Calculated properties

DFT (PBEsol) predicts that KLiCdO2 [C2/m, monoclinic] (remark: doubtful) has a hole mass (harmonic mean over directions) of 2.347 m_e.
DFT-LDA gives In2Al5As7 [R3m, rhombohedral] a hole mass (harmonic mean over directions) of 0.165 m_e.
MS1 gives ZrPbO4 [I4_1md, tetragonal] a hole mass (harmonic mean over directions) of 1.968 m_e.
DFT (r2SCAN) predicts that Ba2ZnO2BrCl [Cm] (remark: doubtful) has a hole mass (harmonic mean over directions) of 2.295 m_e.
DFT (PBEsol) gives Mg2HgZnTe2Se2 [Pmm2, orthorhombic] (remark: doubtful) a hole mass (harmonic mean over directions) of 0.246 m_e.
TASK predicts that Li2Mg2SbP [P4mm, tetragonal] (remark: doubtful) has a hole mass (harmonic mean over directions) of 0.417 m_e.
GAM predicts that ordered Cs0.5Na0.5S [Imm2, orthorhombic] has a hole mass (harmonic mean over directions) of 2.240 m_e.
DFT (r2SCAN) predicts that Li6SbO5I [F-43m] (remark: doubtful) has a hole mass (harmonic mean over directions) of 2.788 m_e.
rSCAN predicts that TaNb3Ni4Ga4 [P-43m, cubic] (remark: doubtful: the gap is so narrow that the bands may be inverted) has a hole mass (harmonic mean over directions) of 0.186 m_e.
AK13 gives In2Ga4Sb5P [Cm, monoclinic] (remark: doubtful: the gap is so narrow that the bands may be inverted) a hole mass (harmonic mean over directions) of 0.079 m_e.
r²SCAN+D3(BJ) gives Mg3Te2S [Cm] (remark: doubtful) a hole mass (harmonic mean over directions) of 0.619 m_e.
DFT (PBEsol) predicts that BaPdO3 [P6_322, hexagonal] has a hole mass (harmonic mean over directions) of 2.041 m_e, a shear modulus (Hill average) of 34.50 GPa, a Young's modulus (Hill average) of 91.97 GPa, an elastic constant C11 of 115.6 GPa and an elastic constant C12 of 71.08 GPa.
DFT (PBEsol) gives Mg2CdZnSe2S2 [Amm2] a hole mass (harmonic mean over directions) of 0.432 m_e, a shear modulus (Hill average) of 18.67 GPa, a Young's modulus (Hill average) of 50.46 GPa, a highest zone-centre vibration of the computed cell of 347.2 cm⁻¹, an energy of mixing from Mg2CdZnSe4 and Mg2CdZnS4 in the Amm2 structure of 7.489 meV/atom and a Poisson's ratio (Hill average) of 0.351.
DFT (r2SCAN) predicts that yttrium tantalate (YTaO4) [P4/nbm, tetragonal] (remark: doubtful) has a hole mass (harmonic mean over directions) of 6.105 m_e.
DFT (PBEsol) predicts that AlGeO3 [P-31m, trigonal] has a hole mass (harmonic mean over directions) of 0.648 m_e, a shear modulus (Hill average) of 71.57 GPa, a Young's modulus (Hill average) of 182.9 GPa, an elastic constant C11 of 312.4 GPa and an elastic constant C12 of 86.53 GPa.
optPBE-vdW predicts that CsCuSe [Cmcm] has a hole mass (harmonic mean over directions) of 0.641 m_e, a shear modulus (Hill average) of 5.65 GPa, a Young's modulus (Hill average) of 15.11 GPa, a Poisson's ratio (Hill average) of 0.336 and a longitudinal speed of sound in a polycrystal of 2.372 km/s.
r²SCAN+D3(BJ) gives Y2OS2 [Cmc2_1, orthorhombic] (remark: doubtful) a hole mass (harmonic mean over directions) of 1.369 m_e.
DFT (PBEsol) gives KSr2InBr6 [R3, rhombohedral] a hole mass (harmonic mean over directions) of 6.528 m_e, a shear modulus (Hill average) of 5.27 GPa, a Young's modulus (Hill average) of 14.44 GPa, an elastic constant C11 of 28.68 GPa and an elastic constant C12 of 19.09 GPa.
DFT-LDA predicts that PbCdSn2S4 [C2/m, monoclinic] (remark: doubtful: the gap is so narrow that the bands may be inverted) has a hole mass (harmonic mean over directions) of 0.199 m_e.
DFT (r2SCAN) gives CsLiZrF6 [P312, trigonal] a hole mass (harmonic mean over directions) of 2.471 m_e.
DFT (r2SCAN) predicts that RbNaSc2S4 [P-6m2, hexagonal] has a hole mass (harmonic mean over directions) of 0.587 m_e.
mBJ gives Al3BSbAs3 [Amm2, orthorhombic] a hole mass (harmonic mean over directions) of 0.279 m_e.
DFT (r2SCAN) gives Na2MgSnSe4 [I-4, tetragonal] a hole mass (harmonic mean over directions) of 0.650 m_e.
DFT (r2SCAN) predicts that Cd3Zn2Se3STe [Cm, monoclinic] has a hole mass (harmonic mean over directions) of 0.536 m_e, a highest zone-centre vibration of the computed cell of 298.4 cm⁻¹ and an energy of mixing from Cd3Zn2Se4Te and Cd3Zn2S4Te in the Imm2 structure of -0.429 meV/atom.
MVS predicts that MgGeAs2O8 [C2/m, monoclinic] (remark: doubtful) has a hole mass (harmonic mean over directions) of 2.019 m_e.
DFT (PBEsol) gives In3Ga2AlP6 [Pmm2, orthorhombic] a hole mass (harmonic mean over directions) of 0.198 m_e, a shear modulus (Hill average) of 39.48 GPa, a Young's modulus (Hill average) of 100.8 GPa, a Poisson's ratio (Hill average) of 0.277 and a Vickers hardness (empirical estimate) of 5.961 GPa.
DFT (r2SCAN) gives Ga2Al2TeSe5 [P1, triclinic] a hole mass (harmonic mean over directions) of 1.132 m_e, a highest zone-centre vibration of the computed cell of 408.9 cm⁻¹ and an energy of mixing from GaAlSe3 and GaAlTe3 in the Cc structure of 0.766 meV/atom.
DFT-LDA predicts that Cs4Ca4SbPAs2 [I4mm, tetragonal] has a hole mass (harmonic mean over directions) of 1.036 m_e, a shear modulus (Hill average) of 11.19 GPa, a Young's modulus (Hill average) of 29.00 GPa, a highest zone-centre vibration of the computed cell of 258.5 cm⁻¹, an energy of mixing from Cs2Ca2PAs and Cs2Ca2SbAs in the P4mm structure of 2.508 meV/atom and a Poisson's ratio (Hill average) of 0.296.
hybrid DFT (HSE06) predicts that CsK2Cu3As2 [R-3m] has a hole mass (harmonic mean over directions) of 0.751 m_e and an energy of mixing from K3Cu3As2 and Cs3Cu3As2 in the R-3m structure of -17.09 meV/atom.
HISS gives BaSrHf2O6 [Imm2, orthorhombic] (remark: doubtful) a hole mass (harmonic mean over directions) of 2.089 m_e.
DFT (r2SCAN) predicts that Ga3AlB3N7 [R3m, rhombohedral] has a hole mass (harmonic mean over directions) of 0.662 m_e.
DFT (r2SCAN) gives InFeBr6 [P-1, triclinic] a hole mass (harmonic mean over directions) of 0.781 m_e and a highest zone-centre vibration of the computed cell of 198.6 cm⁻¹.